DFT results

## InHF2···BH2F product complex formed by gas-phase ligand exchange between InF3 and BH3, singlet
ωB97M-V//ωB97X-D3(BJ) results
remark: not checked against measurements
H_rel (298 K, separated reactants as zero): -238.5 kJ/mol

## intermediate in the gas-phase formation of RuH4(PF3)3 from RuH2(PF3)3 and H2 via oxidative addition, singlet, with both the old and the new bonds
PBE0-D3(BJ)//ωB97X-D3(BJ) results
remark: not checked against measurements
H_rel (298 K, separated reactants as zero): -90.1 kJ/mol

## product complex (PC) for the abstraction WBr5(g) + SiH3(g) → WBr4(g) + SiH3Br(g), triplet
ωB97M-V//ωB97X-D3(BJ) results
remark: not checked against measurements; strong spin-orbit coupling is left out
H_rel (298 K, separated reactants as zero): -249.6 kJ/mol

## gas-phase ligand-exchange intermediate (reactants MoO2Cl2 + AlH3, products MoH(O)2Cl + AlH2Cl), singlet, with both the old and the new bonds
ωB97M-V//ωB97X-D3(BJ) results
remark: not checked against measurements
H_rel (298 K, separated reactants as zero): -91.3 kJ/mol

## gas-phase ligand-exchange intermediate (reactants HfCl4 + AlH3, products HfHCl3 + AlH2Cl), singlet, with both the old and the new bonds
PW6B95-D3(BJ)//ωB97X-D3(BJ) results
remark: not checked against measurements
H_rel (298 K, separated reactants as zero): -110.8 kJ/mol

## gas-phase ligand-exchange intermediate (reactants Ta(CH3)3Cl2 + AlH3, products TaH(CH3)2Cl2 + AlH2(CH3)), singlet, with both the old and the new bonds
PW6B95-D3(BJ)//ωB97X-D3(BJ) results
remark: not checked against measurements
H_rel (298 K, separated reactants as zero): -77.5 kJ/mol

## reactant complex of the gas-phase reaction MoH2Cp2 + Si(NH2)3 → MoHCp2 + SiH(NH2)3, doublet; second reactant: a molecular model of a K centre, which is a threefold Si with an unpaired electron; surface modeled: silicon nitride
PBE0-D3(BJ)//ωB97X-D3(BJ) results
remark: not checked against measurements
H_rel (298 K, separated reactants as zero): -106.9 kJ/mol

## entrance-channel complex of the gas-phase WCl5 + SiH(NH2)3 → WHCl4 + SiCl(NH2)3 reaction, doublet; second reactant: a molecular model of a hydride on nitride; surface modeled: silicon nitride
PBE0-D3(BJ)//ωB97X-D3(BJ) results
remark: not checked against measurements; strong spin-orbit coupling is left out
H_rel (298 K, separated reactants as zero): -118.3 kJ/mol